First-principles data

r2SCAN with semicore states run on a-InGaZnO (In:Ga:Zn = 1:3:6), O atom (bonded to 1 Ga and 2 Zn at 1.82 to 1.94 Å), defect-free, melt-quenched sample 4 (remark: such values missed their lab check; a learned potential made the glass) finished: ¹⁷O C_Q = 4.68 MHz